Simulation summary

| crystal | symmetry | method | remark | reciprocal of the direction-averaged inverse hole effective mass [m_0] |
|---|---|---|---|---|
| Ca4SrO5 | I4/m | SOGGA | doubtful | 0.822 |